r2SCAN+rVV10 gives ZnMe2 adsorbed on bare NiSi(010), in the setting Pnma, whose b is the shortest axis (molecular adsorption, coverage 0.89 nm⁻²) (remark: the thin slab distorts; the surface is metastable, as it has a lower form; at best metastable, as a reacted form is lower in r2SCAN+rVV10) a deformation energy of the surface of 0.25 eV, a deformation energy of the adsorbate of 1.19 eV, an interaction energy of the deformed adsorbate and surface of -2.48 eV and a nonlocal dispersion term of the adsorption energy of -0.40 eV. r2SCAN+rVV10 gives AlEt3 adsorbed on α-cristobalite SiO2(101) with 2.4 OSiMe3 and 2.4 OH per nm² (molecular adsorption, coverage 0.61 nm⁻²) (remark: distant slab atoms move, so it may depend on the cell's size; one of several forms of this termination) a deformation energy of the surface of 0.67 eV, a deformation energy of the adsorbate of 0.29 eV, an interaction energy of the deformed adsorbate and surface of -2.02 eV and a nonlocal dispersion term of the adsorption energy of -0.76 eV. r2SCAN+rVV10 gives Hf(NEtMe)4 adsorbed on Mo(110), with half a layer of O in threefold hollows (2×1) (coverage 0.55 per nm², intact) (remark: at best metastable, as a reacted form is lower in r2SCAN+rVV10) a deformation energy of the surface of 0.73 eV, a deformation energy of the adsorbate of 2.61 eV, an interaction energy of the deformed adsorbate and surface of -5.69 eV and a nonlocal dispersion term of the adsorption energy of -1.52 eV. r2SCAN+rVV10 gives SiH2(NMe2)2 adsorbed on bare W(110) (molecular adsorption, coverage 0.88 nm⁻²) a deformation energy of the surface of 0.35 eV, a deformation energy of the adsorbate of 2.00 eV, an interaction energy of the deformed adsorbate and surface of -6.32 eV and a nonlocal dispersion term of the adsorption energy of -0.85 eV.